crystal; space group; method; cell volume per atom [Å3/atom]
Ba2HfO4; I4/mmm; r2SCAN meta-GGA; 16.7
NbW; Fd-3m; PBEsol+SOC; 16.4
La3Ga6Si5Ge; R3; HSE06 hybrid DFT; 22.0
NaHgPS4; I-4; PET-OMat-S (machine-learned potential); 27.9
Cd2Hg3S2Te3; R3m; DFT (PBEsol); 30.4
Hf3ZrN; Pm-3m; AM05; 17.8
BaSr2Ag3O6; C2/m; HSE06 hybrid DFT; 15.5
Sc2Co3Cu3Au; Cm; r2SCAN meta-GGA; 13.9
MgPt2Zn2Ga2; R-3m; r2SCAN meta-GGA; 15.9
CaPbSn2O6; P4/mmm; DFT (PBEsol); 13.3
Ti2IrO5; C2/m; r2SCAN meta-GGA; 11.8
lithium hydrogen selenide (LiHSe); Ama2; DFT (PBEsol); 17.6